tetragonal Ru2CoCuAl4 (space group P4mm) was studied in r2SCAN, where its DOS near EF (about ±0.2 eV) equals 0.436 states/eV per atom, its spin polarisation of the electronic states near the Fermi level equals 11.58 % and its largest atomic spin magnetic moment equals 0.675 Bohr magnetons.